Computed values

Nb7Ni6 mu phase by r2SCAN => second-order elastic constant C11 348 GPa, second-order elastic constant C12 138 GPa, second-order elastic constant C13 139 GPa, second-order elastic constant C33 341 GPa, second-order elastic constant C44 78.7 GPa, second-order elastic constant C14 3.9 GPa